Simulation summary

| compound | space group | functional | total (electronic + ionic) dielectric constant |
|---|---|---|---|
| BaSrHf2O6 | R3 | DFT (PBEsol) | 14 |